| Formula | Symmetry | Case | Theory | Remark | Result |
|---|---|---|---|---|---|
| AlSc | Pm-3m, #221 | freestanding [111]-oriented nanowire, 1 nm in diameter,, 24 atoms per repeat, as Al12Sc12 | RPBE on rescaled r2SCAN geometries | this method missed its lab check on elements' work functions; partly reconstructed from the ideal cut | electron work function 3.40 eV |
| fluorinated wurtzite ZnO(10-10), with 11.9 F per nm² | - | surface F atom (bonded to Zn, and to Ti of the adsorbate; level with the adsorbate-free surface's top heavy atom) beside reacted TiCl4 (split into Cl3Ti (on F, O and Zn) and Cl (on Zn)), coverage 0.75 per nm² | PBEsol ΔSCF on r2SCAN+rVV10 geometries | its lab check passed, but had no case like this; the surface is metastable, as it has a lower form; other products may be lower | F 1s BE (vs. E_vac of the adsorbate-free surface, one-point calibration to experiment) 691.89 eV |
| uncoated MgO(100) substrate | - | ordered monolayer of C6H6O (R-OH → RO* + H*, R = phenyl, H* on a surface anion), 3.79 molecules per nm², 2 per cell | rev-vdW-DF2 | protons moved, so the layer isn't quite the equation's product | average number of bonds anchoring the adsorbate to the surface 1 per molecule; bond length ⟨r(O_mol–Mg_surf)⟩ 2.12 Å |
| aqueous reaction of water with SiF3-N(SiH3)2 (a model cluster for silicon nitride) that breaks the Si–N bond with the help of H2PO4⁻ | - | 3 further explicit waters, etchant at 1 mol/L, associative path | ωB97M-V/SMD//B3LYP-D4 | this method missed its lab check; the change with temperature is unreliable; another of the molecules may react from a side branch more easily; another path, with a much lower barrier, may be taken instead; ωB97M-V's Si-N barriers are far below those from measured etch rates | overall free-energy barrier ΔG‡ (80 °C, largest climb from the reactants or any earlier minimum) 44.5 kJ/mol; overall free-energy barrier ΔG‡ (160 °C, largest climb from the reactants or any earlier minimum) 60.4 kJ/mol |
| gaseous AsOBr3 | - | name: tribromooxoarsenic | binary-encounter-Bethe (BEB) theory on G0W0 levels//ωB97X-D3(BJ) | this method missed its lab check | maximum total EI cross section 16.8 Å² |
| amorphous SiO2 with 4.1 OH per nm² | - | band of the rock of CH2 bonded to two C (mixed with the rock of CH3 bonded to C; one mode per cell) at the reacting site before the step O-H* + O-Ru(EtCp)* → (O)2Ru* + EtCpH (earlier: Ru(EtCp)(dmpd) binds at O-H and loses dmpd as Hdmpd; dmpd = 2,4-dimethylpentadienyl), 1.5 nm² cell | r2SCAN+rVV10 | one small patch, and a learned potential made the glass | assigned motion's contribution to the vibrational band 49 % |
| bixbyite In2O3 | Ia-3 | N on O's site next to Zn on In's site, charge +1, spin 1/2, on the In site with 6 O at a mean 2.19 Å, about C1 symmetry, nucleus: O with 1 Zn at 2.02 Å and 3 In at 2.13 to 2.24 Å, 3.16 Å from the atom with the most spin | r2SCAN on HSE06 geometries | in a test radical the isotropic part was over 25% off the all-electron value | isotropic hyperfine interaction with the oxygen-17 nucleus -11.0 MHz; anisotropic part b of the ¹⁷O hyperfine interaction (A∥ = a_iso + 2b) -4.12 MHz |
| surface Al(C2H5)3 splitting into Al(C2H5)2 and C2H5, all adsorbed, on Al/Ni-terminated NiAl(110) precovered with 2.1 PF3 per nm² | - | 0.94 nm² cell | harmonic transition-state theory on optB88-vdW//rev-vdW-DF2 | the same calculation in rev-vdW-DF2 missed its lab check on clean surfaces' barriers; may be too fast, as any rise to the separated fragments isn't counted | log10 k_f(200 °C) in s⁻¹ 12.3; log10 k_f(300 °C) in s⁻¹ 12.4; log10 k_f(400 °C) in s⁻¹ 12.5; log10(reaction probability per collision from the gas) at 300 °C, site blocking by the layer ignored 0.0 |
| decomposition of surface-bound MoO2I2 to surface-bound MoO2I and iodine adatom on Mo(111) | - | - | rev-vdW-DF2 | this method missed its lab check; it probably has a faster way to split | apparent activation barrier, referenced to the gas-phase reactant -6.79 eV |
| the aqueous cleavage of the Si-C bond of SiF3-CH2OH (a cluster model of a low-k film, as made or after a plasma) by OH⁻ | - | 3 further explicit waters, etchant at 1 mol/L, associative path | B3LYP-D4/C-PCM | this method missed its lab check | Gibbs energy change at 25 °C on going from the structure at the foot of the ωB97M-V barrier to the one at its top 153.2 kJ/mol |
| rutile TiO2 | P42/mnm, #136 | fluorine–fluorine complex (F_O–F_O), charge 0, spin 1, about C2 symmetry, nucleus: O with 3 Ti at 1.87 to 2.03 Å, 2.03 Å from the atom with the most spin, mean of 2 alike | DD-PBE0 on HSE06 geometries | the sign means little, as η is near 1 | ¹⁷O quadrupole coupling constant 1.18 MHz |
| initially clean Cu(111) with 9.1 N atoms added per nm² | - | recoil ejection of N from the surface, kick along the outward normal to the N atom, which has 3 N-Cu bonds to the surface and is outermost, 0.66 nm² cell at 0 K, one trajectory after a recoil of 5.748 eV | r2SCAN molecular dynamics | - | largest force drawing N back toward the surface 4.72 eV/Å; vertical distance risen by N at the point of strongest force 0.62 Å; emission angle with respect to the normal at the moment the nitrogen escapes the surface 18 °; in-plane kinetic energy of N on leaving the surface 0.02 eV; lattice kinetic energy as the departing N atom clears the slab 0.48 eV; displacement of the most displaced slab atom as the nitrogen atom clears the surface 0.47 Å |
| gaseous Mo(CH2CHCH2)3I | - | - | ωB97X-D3(BJ) | - | dipole moment μ 4.50 D |
| Y-O bond breaking by H3PO4(aq) in Y2O3 modeled as an Y(OH)2(H2O)-OY(OH)2(H2O) cluster | - | 3 further explicit waters, etchant at 1 mol/L, a path on which the metal first binds the new group | LC-ωPBE-D3(BJ)/SMD//B3LYP-D4 | this method missed its lab check; includes the metal's uptake of water; the metal may hold too few waters; forms with a further bridge, which can be much lower, were left out | ΔG_RC relative to isolated reactants (T = 25 °C) -138.1 kJ/mol; free energy of intermediate 1 (bond not yet cleaved, new ligand other than water bound to the metal) at 25 °C with respect to the separated reactants -168.2 kJ/mol; Gibbs free energy change from the separated reactants to the product complex at 25 °C -149.5 kJ/mol |
| MoCl4 adsorbate on Si-terminated Mo3Si(110) bearing 14.8 H atoms nm⁻² | - | 1.35 nm² cell | r2SCAN+rVV10//rev-vdW-DF2 | the same calculation in rev-vdW-DF2 missed its lab check on clean surfaces; an adsorbed state may be short-lived | E_ad (negative = bound) -3.05 eV |
| P21/c ZrO2 with N and Cl substituting for 1.56% and 1.56% of the anions respectively | - | stress-free, Zr32O62NCl cell | DFT-LDA | not checked against measurements | E − E_Pca2_1 -43.6 meV per formula unit |
| amorphous multicomponent oxide with In, Ga and Zn cations in a mole ratio of 1:2:1 | - | O atom (bonded to 2 In and 2 Ga; 2.75 Å from the defect) at an O vacancy (charge 0; the missing O was bonded to 1 In and 2 Ga; nearest metals Ga at 1.5 Å, Ga at 1.8 Å, In at 2.9 Å, In at 2.9 Å and Zn at 3.2 Å) | r2SCAN meta-GGA | such values missed their lab check; a learned potential made the glass | ¹⁷O quadrupolar coupling constant C_Q -2.56 MHz; η_Q 0.80 |
| amorphous In-Ga oxide (In:Ga = 3:1) | - | O atom (bonded to 2 In and 1 Ga; 3.05 Å from the defect) at interstitial H (charge -1; as H on metal; nearest metals In at 1.7 Å, In at 2.0 Å, In at 3.0 Å, In at 3.3 Å and In at 3.4 Å) | LAK on r2SCAN geometries | such values missed their lab check; a learned potential made the glass; usually not the lowest form at this charge | ¹⁷O quadrupolar coupling constant C_Q 4.42 MHz |
| non-crystalline HfSiO4 | - | reaction Si-O + CH3OH → Si-OCH3 + H-O of one molecule with one Si-O bond, at one 1.63 Å bond picked as typical, with the attacked Si bonded to 4 O, and the leaving O to 1 Si and 1 Hf at an angle of 137° to the bond | PBE0-D3(BJ) on r2SCAN+rVV10 geometries | a learned potential made the glass; the highest of 2 saddles; the attacked bond doesn't fully break; a higher saddle may lie on the way | theoretical zone-center band gap of the transition-state supercell 6.29 eV |
| wurtzite AlN | P63mc, #186 | vacancy–gallium complex (V_N–Ga_Al), charge +2, spin 1/2, about Cs symmetry, nucleus: Al with 4 N at 1.87 to 1.91 Å, 3.02 Å from the atom with the most spin, mean of 2 alike | r2SCAN on HSE06 geometries | rough, as it's sensitive to the k-mesh; the isotropic part lacks core polarization | isotropic component of the aluminum-27 hyperfine interaction 9.86 MHz; ²⁷Al anisotropic hyperfine constant b (A∥ = a + 2b) 0.75 MHz |
| DB_Si (back-bonded to 1 Ge + 1 O + 1 Si) in the near-interface region of SiO2/Si0.5Ge0.5(001) with Si0.5Ge0.5 strained in plane to Si | - | 0.7 Å into the Si0.5Ge0.5 from interface 2, total charge 0, reaction: Si-H → bare Si + H on a nearby anion | r2SCAN + harmonic transition-state theory | one path at one site in one model; only H's modes are counted; no tunnelling; the same calculation in HSE06 missed its lab check | hydrogen/deuterium rate ratio of the forward reaction at 125 °C 2.1; hydrogen/deuterium rate ratio of the forward reaction at 400 °C 1.7; k_H/k_D for the reverse reaction at 125 °C 4.2; k_H/k_D for the reverse reaction at 400 °C 2.4 |
| amorphous MgAl2O4 | - | reaction Mg-O + HF → Mg-F + H-O of one molecule with one Mg-O bond, at one 2.32 Å bond picked as typical, with the attacked Mg bonded to 6 O, and the leaving O to 2 Al and 2 Mg at angles of 84°, 91° and 134° to the bond | r2SCAN+rVV10 | this method missed its lab check on reaction energies; a learned potential made the glass; other bonds change too; the search is unsure in glasses with a metal; the molecule falls apart with no barrier | ΔE_r with respect to the isolated gas molecule and the empty glass host (exothermic if < 0) -0.78 eV |
| Ir(111)-(2×2)-O (θ = 1/4, fcc sites) | - | C atom (in C4CrO4; bonded to O and Cr, and to 2 Ir of the surface) of reacted Cr(CO)6 (split into C4CrO4 (on Ir), CO2 (with O from the slab, with no bond to the surface) and CO (on Ir)), coverage 0.98 per nm² | PBEsol ΔSCF on r2SCAN+rVV10 geometries | its lab check passed, but had no case like this; other products may be lower | C 1s binding energy (referenced to the Fermi level, calibrated to one measured line) 285.79 eV |
| SiH2I2* → SiH2I* + I* over Si-terminated NbSi2(10-12) in the presence of 7.8 CH3O per nm² | - | 1.53 nm² cell | harmonic transition-state theory on optB88-vdW//rev-vdW-DF2 | the same calculation in rev-vdW-DF2 missed its lab check on clean surfaces' barriers; the surface itself rearranges; it may split as it lands; the saddle has no imaginary mode on a rigid slab; the layer rearranges into a higher form than its reference, and a lower one may exist | log10 k_f(200 °C) in s⁻¹ -19.9; log10 k_f(300 °C) in s⁻¹ -14.5; log10 k_f(400 °C) in s⁻¹ -10.7 |
| reaction Ru(C6H6)(chd)* → Ru(chd)* + C6H6* on Al-terminated RuAl(100) precovered with 1.2 chd per nm² | - | 1.61 nm² cell, chd: 1,3-cyclohexadiene | rev-vdW-DF2 | this method missed its lab check on clean surfaces' barriers; DFT didn't follow the whole path | activation barrier relative to the adsorbed reactant 1.36 eV; apparent activation barrier, referenced to the gas-phase reactant 0.58 eV |
| clean Ru(0001) | - | band of the C-H stretch of CH3 bonded to N (the 6th highest in wavenumber of 7 such; 4 modes per cell) at the reacting site after the step Ta(NMe2)5 → Ta(NMe2)4* + NMe2*, 1.0 nm² cell | r2SCAN+rVV10 | such values missed their lab check in r2SCAN+rVV10; the product may have lower forms | harmonic frequency ω of the band's lowest-frequency mode 2751 cm⁻¹; ν̃_harm of the band's highest-wavenumber component 2838 cm⁻¹ |
| interstitial N at the coincidence interface of Si-terminated CoSi2(111) with β-Si3N4(0001) | - | one solute atom per 0.49 nm², matched at 4:1 surface cells, rotated by 0°, Si3N4 strained by -1.2% and -1.2% | DFT (PBEsol) | not checked against measurements; an idealized interface, with no sites tried inside the Si3N4; depends on the coverage, as the cell is narrow | segregation energy from its most stable form, which pushes one Co off its site into an interstice, in bulk CoSi2 (negative if bound) (most stable site) -1.43 eV |
| bare Ge(100), with buckled dimers (p(2×2)) | - | Al atom (in C4H10AlO; bonded to O and C, and to 2 Ge of the surface) of the adsorbed product of the step AlMe2(OiPr) → AlMe(OiPr)* + Me*, coverage 0.78 per nm² | PBEsol ΔSCF on r2SCAN+rVV10 geometries | its lab check passed, but had no case like this; its calibration, in a metal, may not carry over; the product may have lower forms | Al 2p3/2 BE (vs. E_vac of the adsorbate-free surface, one-point calibration to experiment) 78.51 eV |
| TiN(001)/a-SiO2/TiN(001) stack with 1.7 extra O atoms per nm² | - | Ti atom (bonded to 5 N at 2.02 to 2.14 Å and 1 H at 2.08 Å; bonded to the added H; in the electrode's outer plane) at H on O's site (2.0 Å into the amorphous SiO2 from the electrode's outer plane) in a stack | LAK ΔSCF on r2SCAN geometries | atoms' shifts narrowly missed their lab check; one small model of the interface | Ti 2p3/2 BE (vs. E_F, calibrated to one measured line) 455.12 eV; Ti 2p XPS chemical shift from the mean line of the electrode interior in the defect-free stack 0.15 eV |
| amorphous InGaZnO4 (cooled at 3 K/ps) | - | O atom (neighbours Ga at 1.95 Å (which has 4 O), Ga at 2.00 Å (4 O), In at 2.07 Å (4 O), Zn at 2.11 Å (5 O); 2.44 Å from the defect) at an O vacancy (charge +2; the missing O was bonded to 2 In, 1 Ga and 1 Zn; nearest metals Zn at 2.0 Å, In at 2.4 Å, Ga at 2.6 Å, In at 2.8 Å and Zn at 3.2 Å), 1 eV broadening, energy scale calibrated to ZnO's measured peak | LAK with a full core hole on r2SCAN geometries | such values missed their lab check; a learned potential made the glass | O K-edge XANES onset energy at σ = 0.25 Mb 531.84 eV; O K-edge absorption centroid position in the 528–548 eV window 538.62 eV; location of the 1st of 2 maxima in the O K-edge absorption cross-section 535.2 eV; O K-edge photoabsorption peak location (no. 2 of 2) 543.7 eV |
| cubic BAs | - | nickel on the boron site, net spin 2 μB at charge -1 and 1 μB at charge -2 | r2SCAN meta-GGA | such energies were too low in their lab check | vertical photoionization energy for electron emission from charge state -2 0.15 eV; E_em for hole capture at q = -2 (vertical, if radiative) 1.23 eV |
| the gas-phase ligand exchange NiHCl + SiH4 → NiH2 + SiH3Cl | - | - | ωB97X-D3(BJ) | a ground state's spin is unsure | Ni–H internuclear separation for the new bond in the first-listed product 1.54 Å; Mayer's bond order for the new nickel-hydrogen bond in the first-listed product 0.93; Hirshfeld charge of Ni in the first product 0.29 e |